At the HISS level, a neutral Cl vacancy in a sheet of CaOCl (24-atom cell) shows a calculated width of the largest electronic gap close to EF of 4.120 eV, a calculated occupied-unoccupied gap of 4.120 eV, a cell spin magnetic moment of 1 μ_B and a max. atomic spin moment ms of 0.520 μ_B.
According to RS-DDH, Ge incorporated on the Mn sublattice in MnLi2Br5 in Cm, #8 (substituted fraction x = 1/4) (remark: doubtful: the moment doesn't fit the electron count, so bands are partly filled on this k-mesh) has a calculated width of the largest electronic gap close to EF of 1.721 eV, a calculated occupied-unoccupied gap of 0.000 eV, a cell spin magnetic moment of 4 μ_B and a max. atomic spin moment ms of 4.345 μ_B.
At the r²SCAN0 level, a neutral native C interstitial in CuN3C3H4Cl in P-1, #2 (24-atom supercell) (remark: doubtful) shows a calculated width of the largest electronic gap close to EF of 2.893 eV.
According to HISS, CaSb2F12 in C2, #5 has a calculated width of the largest electronic gap close to EF of 7.803 eV and a calculated occupied-unoccupied gap of 7.803 eV.
At the DFT-HSE06 level, a neutral Hg vacancy (next to 4 S) in Zn5Hg3S4Te4 in Pm, #6 (32-atom supercell) (remark: doubtful: the run may have ended in a false, metastable or unconverged electronic or spin state) shows a calculated width of the largest electronic gap close to EF of 0.984 eV and a calculated occupied-unoccupied gap of 0.000 eV.
According to DFT-PBEsol, Sb substituting for Te (site 2 of 2) in BaSrTe2 in R3m (1 in 14) has a calculated width of the largest electronic gap close to EF of 1.321 eV and a calculated occupied-unoccupied gap of 0.000 eV.
At the DFT-HSE06 level, a neutral Li interstitial in MgZn3SSe3 in P3m1 (32-atom cell) shows a calculated width of the largest electronic gap close to EF of 2.535 eV and a calculated occupied-unoccupied gap of 0.000 eV.
According to DFT (LDA), S substituting for O in Rb2PdO2 in Immm (1 in 14) has a calculated width of the largest electronic gap close to EF of 1.084 eV and a calculated occupied-unoccupied gap of 1.084 eV.